DFT results

Compound	Space group	Functional	Result
Mg₅Pt₆Ge	Cmmm	r2SCAN	dNN(Pt–Ge) 2.69 angstrom; dNN(Mg–Pt) 2.70 angstrom
AgFeF₄	Pmna	r2SCAN+U	dNN(Fe–F) 1.88 angstrom; dNN(Ag–F) 2.19 angstrom
lanthanum orthoferrite	Imma	r2SCAN+U	dNN(Fe–O) 2.00 angstrom; dNN(La–O) 2.38 angstrom
rhodium disulphide	Pnma	r2SCAN	dNN(S–S) 2.20 angstrom; dNN(Rh–S) 2.30 angstrom
MnZn4	C2/m	r2SCAN	dNN(Zn–Zn) 2.58 angstrom; dNN(Mn–Zn) 2.66 angstrom
La₂Co₂Al	Cmmm	r2SCAN	dNN(Co–Co) 2.26 angstrom; dNN(Co–Al) 2.82 angstrom; dNN(La–Co) 3.07 angstrom
RbNaNpCl₆	P3̄1c	r2SCAN+rVV10	dNN(Np–Cl) 2.61 angstrom; dNN(Na–Cl) 2.77 angstrom; dNN(Rb–Cl) 3.23 angstrom
Hf₂V₃Cr	R3̄m	r2SCAN	dNN(V–Cr) 2.59 angstrom; dNN(Hf–V) 3.03 angstrom
YScCuAl	F-43m	r2SCAN	dNN(Sc–Cu) 2.99 angstrom; dNN(Y–Al) 2.99 angstrom; dNN(Y–Cu) 2.99 angstrom
MgZn₄Ga	F4̄3m	r2SCAN	dNN(Zn–Zn) 2.57 angstrom; dNN(Mg–Zn) 3.02 angstrom; dNN(Zn–Ga) 3.02 angstrom
ZnNiFeO(PO4)2	Pnma	r2SCAN+U	dNN(P–O) 1.50 angstrom; dNN(Fe–O) 1.88 angstrom; dNN(Ni–O) 1.95 angstrom; dNN(Zn–O) 2.00 angstrom
Rb₂LaPaTe₄	P2/m	r2SCAN+rVV10	dNN(Pa–Te) 3.17 angstrom; dNN(La–Te) 3.23 angstrom; dNN(Rb–Te) 3.60 angstrom
In₆Ga₈Sn	R3̄	r2SCAN	dNN(Ga–Ga) 2.59 angstrom; dNN(In–Ga) 2.83 angstrom; dNN(In–Sn) 3.04 angstrom
C12H11CdN5O6	P-1	r2SCAN+rVV10	dNN(C–H) 1.08 angstrom; dNN(C–N) 1.15 angstrom; dNN(O–N) 1.23 angstrom; dNN(C–C) 1.38 angstrom; dNN(Cd–N) 2.31 angstrom
CrSn₃(PO₄)₆	R3	r2SCAN	dNN(P–O) 1.51 angstrom; dNN(Cr–O) 1.80 angstrom; dNN(Sn–O) 1.99 angstrom
RbNa₂Sn₂Cl₇	Imm2	r2SCAN+rVV10	dNN(Sn–Cl) 2.56 angstrom; dNN(Na–Cl) 2.77 angstrom; dNN(Rb–Cl) 3.66 angstrom